Calculated properties

underdense amorphous InGaZnO₄ of density 5.53 g/cm³, O atom (of a hydroxyl; neighbours Ga at 1.91 Å (which has 4 O), Zn at 2.01 Å (4 O), In at 2.41 Å (6 O); H at 0.996 Å; 1.0 Å from the defect) at interstitial H (charge +1; as a hydroxyl; nearest metals Zn at 2.4 Å, Ga at 2.5 Å, Ga at 2.5 Å, In at 2.6 Å and In at 3.0 Å) by r²SCAN (remark: such values missed their lab check; a learned potential made the glass) -> ¹⁷O quadrupolar coupling constant C_Q -5.11 MHz, EFG asymmetry parameter η 0.72